Fe1 Hf4 Si1 (P4/mcc), (101) surface, 6.1 Å thick
functional: DFT (LDA)
work function φ: 3.57 eV

TiIrGe (P-62c), Pb substituting for Ge, 1 in 12
functional: DFT (r2SCAN)
ΔE_sub: 1.62 eV

Ga5 In1 S4 Se2 (Cm)
functional: r²SCAN+D3(BJ)
harmonic average of the effective mass of holes over crystal directions: 0.401 m0

P1 Pd2 (Fm-3m), (111) surface, 19.6 Å thick
functional: rVV10
D(E) averaged from about 0.2 eV below to about 0.2 eV above E_F: 0.669 states/eV per atom

cubic Hf3N4 (I-43d), Cu-for-Hf substitution, 1 out of 12
functional: hybrid DFT (HSE06)
remark: doubtful: it includes the strain energy of another functional's geometry
ΔE_sub: 8.97 eV

Cs1 H2 I1 (Pmmn), (100) surface, 10.8 Å thick
functional: r²SCAN+rVV10
ionization potential: 5.46 eV

S1 Zr2 (P6_3/mmc)
functional: HSE12
D(E) averaged from about 0.4 eV below to about 0.4 eV above E_F: 0.305 states/eV per atom

Al3 Ir1 (P6_3/mmc), Ga-for-Ir substitution, 25% Ga substitution
functional: DFT (PBEsol)
D(E) averaged from about 0.4 eV below to about 0.4 eV above E_F: 0.346 states/eV per atom

VIr8 (I4/mmm), (110) surface, 11.4 Å film
functional: DFT (PBEsol)
work function φ: 5.41 eV

CaTi2O4-type MgAl2O4, Zn-for-Mg substitution, 1 out of 6
functional: TPSS
calculated max. energy gap near E_F: 4.858 eV
calculated gap between the highest occupied and lowest unoccupied levels: 4.858 eV

stannite Cu2CdSnS4 (I-42m), Ti-for-Cd substitution, 1 out of 4
functional: PBEsol+SOC
remark: doubtful
net spin magnetisation per cell: 0.286 μ_B
highest spin moment of any atom: 0.142 μ_B
maximum absolute local orbital moment: 0.000 μ_B

As3 Bi1 Pd4 (Imm2)
functional: optB88-vdW
D(E) averaged from about 0.2 eV below to about 0.2 eV above E_F: 0.433 states/eV per atom

Cd2 Hg4 Mg1 Te7 (Cm), Se-for-Te substitution (next to 3 Cd and 1 Hg), 1 out of 21
functional: MS-B86bl
remark: doubtful: it includes the strain energy of another functional's geometry
ΔE_sub: -0.10 eV

In2 N4 Sc1 Y1 (C2/m)
functional: hybrid DFT (HSE06)
calculated max. energy gap near E_F: 2.158 eV
calculated gap between the highest occupied and lowest unoccupied levels: 2.158 eV

Al1 Ga1 In2 P4 (Pc), neutral In-on-P antisite (next to 1 Al, 2 Ga and 1 In), periodic cell with 32 atoms
functional: r²SCAN+D3(BJ)-ATM
remark: doubtful: the moment doesn't fit the electron count, so bands are partly filled on this k-mesh
net spin magnetisation per cell: 1.333 μ_B
highest spin moment of any atom: 0.158 μ_B

La2 O9 Si1 Ti2 (C2/m)
functional: DFT (PBEsol)
E_f: -3.35 eV/atom

Al1 C1 Sc2 Zr1 (P4/mmm), P-for-C substitution, 1 out of 6
functional: HSE03
D(E) averaged from about 0.4 eV below to about 0.4 eV above E_F: 0.366 states/eV per atom

VPtSe4, W substituting for V in a sheet, 1 in 6
functional: WC
remark: doubtful: it includes the strain energy of another functional's geometry
ΔE_sub: 1.77 eV

Tl2LiMnH6 (P-3m1)
functional: MACE-MPA-0 (machine-learned potential)
E_f: 0.02 eV/atom

Mg1 O4 S1 (I4_1/amd), (110) surface, 4.7 Å thick
functional: DFT (r2SCAN)
surface energy: 0.52 J/m^2

A15 Nb3Ir, Ga-for-Ir substitution, 1 out of 8
functional: DFT (PBEsol)
ΔE_sub: 0.74 eV

Br1 I2 La1, S-for-Br substitution in a sheet, 1 out of 8
functional: HISS
ionization potential: 7.29 eV

Al7 Cu5 Zr1 (C2), neutral Al-site vacancy (next to 7 Al, 6 Cu and 1 Zr), periodic cell with 26 atoms
functional: DFT (PBEsol)
D(E) averaged from about 0.4 eV below to about 0.4 eV above E_F: 0.307 states/eV per atom

As2O3 (C2)
functional: r²SCAN+D3(BJ)
E_f: -1.23 eV/atom
observed: As2O3 (monoclinic, P21/c): formation enthalpy = -639.7 kJ/mol (298 K)

Pt3 S5 Se5 Ti2 (P1), Bi-for-Ti substitution (next to 3 S and 3 Se), 1 out of 4
functional: DFT (LDA)
remark: doubtful: it includes the strain energy of another functional's geometry
ΔE_sub: 3.72 eV

Cd5Hg2S6Se (Imm2), Mn substituting for Cd (site 3 of 5), 1 in 10
functional: r²SCAN+rVV10
calculated max. energy gap near E_F: 0.646 eV
calculated gap between the highest occupied and lowest unoccupied levels: 0.646 eV

Nb3 W5 (Im-3m), neutral W-site vacancy (next to 6 Nb and 2 W), supercell of 32 atoms, under niobium-rich conditions
functional: DFT (r2SCAN)
energy of formation: 3.45 eV

Fe1 Si2 Ti2 (C2/m), (010) surface, 7.5 Å thick
functional: DFT (r2SCAN)
total magnetic moment per atom: 0.43 Bohr magnetons per atom

Se4 Ti5 (I4/m), Te-for-Se substitution, 1 out of 12
functional: DFT (PBEsol)
D(E) averaged from about 0.4 eV below to about 0.4 eV above E_F: 0.748 states/eV per atom

Pt1 S1 Te1 (C2/m)
functional: DFT (r2SCAN)
D(E) averaged from about 0.4 eV below to about 0.4 eV above E_F: 0.257 states/eV per atom

Y2SiS (I41/amd), (101) surface, 10.1 Å film
functional: DFT (LDA)
remark: doubtful: it includes the strain energy of another functional's geometry
surface energy: 1.43 J/m^2

Ba5 S2 Se2 Te1 (Immm)
functional: hybrid DFT (HSE06)
energy of mixing ΔE_mix (reference states: Ba5Se4Te and Ba5S4Te, both in space group Immm): 9.319 meV per atom